Q: What does GGA-PBEsol give for Sc5Sb4S [I4/m]?
A: The bulk modulus is 76 GPa.

Task: estimate the SevenNet-0+D3(BJ) (machine-learned potential) result for NOBr [Pnma] (remark: doubtful: it relaxed to a cell whose proportions differ from the given one's by over 8%).
Answer: bulk modulus 17 GPa

Q: What does WC give for hexagonal close-packed Al?
A: The bulk modulus is 77 GPa.
Measurements on Al (Fm-3m) find a bulk modulus of 70 GPa (approximate).

Q: What does GGA-PBEsol give for Na2Ge2Se5 [P21/c]?
A: The bulk modulus is 13 GPa.